First-principles data

Within r²SCAN+rVV10, HgMgSe2 [I-42d, #122] is found to have a frequency of the softest optical mode at the Brillouin-zone center of 26 cm^-1 and a highest phonon frequency at Γ with the non-analytical term correction of 314 cm^-1.

AlGa2Te3 [C2/m, #12] was studied in r²SCAN+D4, where its frequency of the softest optical mode at the Brillouin-zone center equals 42 cm^-1, its highest phonon frequency at Γ with the non-analytical term correction equals 383 cm^-1 and its largest principal static dielectric constant equals 11.42.

Gd3GaS6 [Cmc21] was studied in r2SCAN meta-GGA, where its frequency of the softest optical mode at the Brillouin-zone center equals 68 cm^-1.

SnMnAg2S4 [I-4, #82] was studied in r2SCAN meta-GGA, where its frequency of the softest optical mode at the Brillouin-zone center equals 31 cm^-1.

W2ZnCuO8 [P-1, #2] was studied in r2SCAN meta-GGA, where its frequency of the softest optical mode at the Brillouin-zone center equals 65 cm^-1.

Within r²SCAN+U, WGd2O6 [P212121, #19] is found to have a frequency of the softest optical mode at the Brillouin-zone center of 62 cm^-1.

Within r²SCAN+rVV10, GaZn2CuTe4 [I-42m, #121] is found to have a frequency of the softest optical mode at the Brillouin-zone center of 56 cm^-1, a highest phonon frequency at Γ with the non-analytical term correction of 216 cm^-1 and a dielectric factor 1/ε∞ − 1/ε0 in the Fröhlich coupling of 0.0197.

SnK4Se4 [Pnma, #62] was studied in r²SCAN+rVV10, where its frequency of the softest optical mode at the Brillouin-zone center equals 30 cm^-1, its highest phonon frequency at Γ with the non-analytical term correction equals 262 cm^-1 and its dielectric factor 1/ε∞ − 1/ε0 in the Fröhlich coupling equals 0.1467.

Within r²SCAN+U, LaMoO4 [C2/c] is found to have a frequency of the softest optical mode at the Brillouin-zone center of 108 cm^-1.

V2Al4O9 [P-3c1, #165] was studied in r²SCAN+U, where its frequency of the softest optical mode at the Brillouin-zone center equals 83 cm^-1.

Mo3FeCs4O12 [Cc, #9] was studied in r²SCAN+U, where its frequency of the softest optical mode at the Brillouin-zone center equals 18 cm^-1.